Compound & Space group & Functional & Remark & Top optical phonon [cm-1] \\
\hline
rhombohedral Al$_2$GaLuS$_6$ & R3m & MACE-MPA-0+D3(BJ) (machine-learned potential) & without LO-TO splitting & 521 \\